{"formula": "C3H14Cl5N", "sg": "No. 9", "xc": "r²SCAN+rVV10", "B/G ratio": 2.09, "longitudinal sound velocity vL [km/s]": 3.22, "transverse sound velocity [km/s]": 1.74, "Debye sound velocity vD [km/s]": 1.94, "ΘD [K]": 253, "κ_min [W/m·K]": 0.71}
{"formula": "Y4SbSe3", "sg": "I4/mmm", "xc": "r²SCAN+rVV10", "remark": "metallic, and in good metals electrons carry most of the heat", "B/G ratio": 1.96, "longitudinal sound velocity vL [km/s]": 4.78, "transverse sound velocity [km/s]": 2.63, "Debye sound velocity vD [km/s]": 2.94, "ΘD [K]": 298, "κ_min [W/m·K]": 0.65}
{"formula": "CV6Zn2", "sg": "No. 189", "xc": "r²SCAN", "remark": "metallic, and in good metals electrons carry most of the heat", "B/G ratio": 2.09, "longitudinal sound velocity vL [km/s]": 6.62, "transverse sound velocity [km/s]": 3.58, "Debye sound velocity vD [km/s]": 3.99, "ΘD [K]": 513, "κ_min [W/m·K]": 1.4}
{"formula": "La6RhIrPt2", "sg": "R3", "xc": "r²SCAN", "remark": "metallic, and in good metals electrons carry most of the heat", "B/G ratio": 2.30, "longitudinal sound velocity vL [km/s]": 2.75, "transverse sound velocity [km/s]": 1.44, "Debye sound velocity vD [km/s]": 1.62, "ΘD [K]": 153, "κ_min [W/m·K]": 0.32}
{"formula": "AgPt2Sc", "sg": "No. 123", "xc": "r²SCAN", "remark": "metallic, and in good metals electrons carry most of the heat", "B/G ratio": 2.42, "longitudinal sound velocity vL [km/s]": 4.43, "transverse sound velocity [km/s]": 2.28, "Debye sound velocity vD [km/s]": 2.56, "ΘD [K]": 300, "κ_min [W/m·K]": 0.78}
{"formula": "La4Mn6O19", "sg": "No. 197", "xc": "r²SCAN+U", "remark": "metallic, and in good metals electrons carry most of the heat", "B/G ratio": 1.98, "longitudinal sound velocity vL [km/s]": 6.56, "transverse sound velocity [km/s]": 3.60, "Debye sound velocity vD [km/s]": 4.02, "ΘD [K]": 527, "κ_min [W/m·K]": 1.5}
{"formula": "CrTaTi", "sg": "No. 74", "xc": "r²SCAN", "remark": "metallic, and in good metals electrons carry most of the heat", "B/G ratio": 2.75, "longitudinal sound velocity vL [km/s]": 4.53, "transverse sound velocity [km/s]": 2.24, "Debye sound velocity vD [km/s]": 2.52, "ΘD [K]": 296, "κ_min [W/m·K]": 0.78}
{"formula": "GaGe3Rh4", "sg": "No. 146", "xc": "r²SCAN", "remark": "metallic, and in good metals electrons carry most of the heat", "B/G ratio": 2.46, "longitudinal sound velocity vL [km/s]": 4.70, "transverse sound velocity [km/s]": 2.41, "Debye sound velocity vD [km/s]": 2.70, "ΘD [K]": 331, "κ_min [W/m·K]": 0.90}
{"formula": "F4ORb2Se", "sg": "No. 63", "xc": "r²SCAN", "B/G ratio": 2.12, "longitudinal sound velocity vL [km/s]": 3.33, "transverse sound velocity [km/s]": 1.79, "Debye sound velocity vD [km/s]": 2.00, "ΘD [K]": 227, "κ_min [W/m·K]": 0.56}
{"formula": "barium cobalt vanadate (BaCo2V2O8)", "sg": "No. 142", "xc": "r²SCAN+U", "B/G ratio": 2.05, "longitudinal sound velocity vL [km/s]": 5.71, "transverse sound velocity [km/s]": 3.10, "Debye sound velocity vD [km/s]": 3.46, "ΘD [K]": 443, "κ_min [W/m·K]": 1.2}
{"formula": "BiIn4Te3", "sg": "No. 139", "xc": "r²SCAN+rVV10", "remark": "metallic, and in good metals electrons carry most of the heat", "B/G ratio": 2.27, "longitudinal sound velocity vL [km/s]": 3.30, "transverse sound velocity [km/s]": 1.74, "Debye sound velocity vD [km/s]": 1.95, "ΘD [K]": 187, "κ_min [W/m·K]": 0.39}
{"formula": "Al14GaGe", "sg": "No. 38", "xc": "r²SCAN", "remark": "metallic, and in good metals electrons carry most of the heat", "B/G ratio": 3.13, "longitudinal sound velocity vL [km/s]": 6.07, "transverse sound velocity [km/s]": 2.88, "Debye sound velocity vD [km/s]": 3.24, "ΘD [K]": 381, "κ_min [W/m·K]": 1.0}
{"formula": "MnRb2Te2", "sg": "No. 72", "xc": "r²SCAN+rVV10", "B/G ratio": 2.70, "longitudinal sound velocity vL [km/s]": 2.65, "transverse sound velocity [km/s]": 1.32, "Debye sound velocity vD [km/s]": 1.48, "ΘD [K]": 130, "κ_min [W/m·K]": 0.26}
{"formula": "AgMg5Pd4", "sg": "No. 123", "xc": "r²SCAN", "remark": "metallic, and in good metals electrons carry most of the heat", "B/G ratio": 3.42, "longitudinal sound velocity vL [km/s]": 4.40, "transverse sound velocity [km/s]": 2.02, "Debye sound velocity vD [km/s]": 2.28, "ΘD [K]": 268, "κ_min [W/m·K]": 0.73}
{"formula": "CaRh3Zr2", "sg": "No. 123", "xc": "r²SCAN", "remark": "metallic, and in good metals electrons carry most of the heat", "B/G ratio": 2.65, "longitudinal sound velocity vL [km/s]": 4.68, "transverse sound velocity [km/s]": 2.34, "Debye sound velocity vD [km/s]": 2.63, "ΘD [K]": 295, "κ_min [W/m·K]": 0.74}
{"formula": "ScY3Zn2", "sg": "No. 26", "xc": "r²SCAN", "remark": "metallic, and in good metals electrons carry most of the heat", "B/G ratio": 1.70, "longitudinal sound velocity vL [km/s]": 4.53, "transverse sound velocity [km/s]": 2.60, "Debye sound velocity vD [km/s]": 2.89, "ΘD [K]": 296, "κ_min [W/m·K]": 0.64}
{"formula": "AuSnSr", "sg": "No. 62", "xc": "r²SCAN", "remark": "metallic, and in good metals electrons carry most of the heat", "B/G ratio": 1.76, "longitudinal sound velocity vL [km/s]": 3.41, "transverse sound velocity [km/s]": 1.94, "Debye sound velocity vD [km/s]": 2.15, "ΘD [K]": 215, "κ_min [W/m·K]": 0.46}
{"formula": "CoNiSn6", "sg": "No. 12", "xc": "r²SCAN", "remark": "metallic, and in good metals electrons carry most of the heat", "B/G ratio": 1.95, "longitudinal sound velocity vL [km/s]": 4.13, "transverse sound velocity [km/s]": 2.28, "Debye sound velocity vD [km/s]": 2.54, "ΘD [K]": 270, "κ_min [W/m·K]": 0.62}
{"formula": "GeNSc3", "sg": "No. 127", "xc": "r²SCAN", "remark": "metallic, and in good metals electrons carry most of the heat", "B/G ratio": 1.65, "longitudinal sound velocity vL [km/s]": 7.00, "transverse sound velocity [km/s]": 4.06, "Debye sound velocity vD [km/s]": 4.50, "ΘD [K]": 526, "κ_min [W/m·K]": 1.3}
{"formula": "Ga2NiY8", "sg": "No. 12", "xc": "r²SCAN", "remark": "metallic, and in good metals electrons carry most of the heat", "B/G ratio": 2.27, "longitudinal sound velocity vL [km/s]": 4.01, "transverse sound velocity [km/s]": 2.12, "Debye sound velocity vD [km/s]": 2.36, "ΘD [K]": 236, "κ_min [W/m·K]": 0.52}
{"formula": "L21 CuNi2Sb", "xc": "r²SCAN", "remark": "metallic, and in good metals electrons carry most of the heat", "B/G ratio": 5.28, "longitudinal sound velocity vL [km/s]": 4.67, "transverse sound velocity [km/s]": 1.82, "Debye sound velocity vD [km/s]": 2.06, "ΘD [K]": 261, "κ_min [W/m·K]": 0.84}
{"formula": "PrRh2Si2", "sg": "No. 139", "xc": "r²SCAN", "remark": "metallic, and in good metals electrons carry most of the heat", "B/G ratio": 1.63, "longitudinal sound velocity vL [km/s]": 5.81, "transverse sound velocity [km/s]": 3.38, "Debye sound velocity vD [km/s]": 3.75, "ΘD [K]": 433, "κ_min [W/m·K]": 1.1}
{"formula": "ThCr2Si2-type As2Ni2Pr", "xc": "r²SCAN", "remark": "metallic, and in good metals electrons carry most of the heat", "B/G ratio": 2.05, "longitudinal sound velocity vL [km/s]": 4.78, "transverse sound velocity [km/s]": 2.60, "Debye sound velocity vD [km/s]": 2.90, "ΘD [K]": 337, "κ_min [W/m·K]": 0.84}
{"formula": "F4La2Se", "sg": "No. 166", "xc": "r²SCAN", "B/G ratio": 2.23, "longitudinal sound velocity vL [km/s]": 5.10, "transverse sound velocity [km/s]": 2.70, "Debye sound velocity vD [km/s]": 3.02, "ΘD [K]": 350, "κ_min [W/m·K]": 0.89}